DFT results

Pb2AlTi5 in I4/mcm, (101)-oriented surface, 11.6 Å slab / optPBE-vdW / WF 4.00 eV